Q: What does GGA-PBEsol give for TiGeAs (P4/nmm)?
A: The B0 is 126 GPa.